With r2SCAN, we obtain for monoclinic HfO2 (P21/c) (threefold O site) a NN O–O distance r(O–O) of 2.52 angstrom, a longitudinal force constant between O and its nearest O neighbour of 4.9 eV/Å², a d(O–O) to the 2nd nearest O of 2.56 angstrom and an O–O stretching force constant for the 2nd nearest O neighbor of 4.6 eV/Å².